{"compound": "4H-SiC", "system": "zinc atom occupying a carbon lattice site, 4H structure, hexagonal C lattice site, charge-neutral, spin moment 2 μ_B", "method": "PBEsol (partly with r2SCAN force constants) + T-matrix", "remark": "not checked against measurements; leaves out scattering by the defect's spin or reorientation; from a small supercell, whose images affect the defect strongly; sensitive to a small gap between the defect's levels", "resonant phonon-scattering frequency [THz]": 3.5}
{"compound": "cubic diamond (C)", "system": "boron at an interstitial site, neutral charge state with 1 unpaired electron", "method": "r2SCAN + T-matrix", "remark": "not checked against measurements; leaves out scattering by the defect's spin or reorientation", "resonant phonon-scattering frequency [THz]": 10}
{"compound": "AlN", "system": "phosphorus at an interstitial site, defect charge of -1", "method": "HSE06 (partly with r2SCAN force constants) + T-matrix", "remark": "not checked against measurements; the defect's scattering is probably a little low; a weak resonance can come from the cell's size", "resonant phonon-scattering frequency [THz]": 2.9}
{"compound": "Si", "system": "titanium substitutional, neutral charge state", "method": "HSE06 (partly with r2SCAN force constants) + T-matrix", "remark": "not checked against measurements; from a small supercell, whose images affect the defect strongly", "resonant phonon-scattering frequency [THz]": 2.8}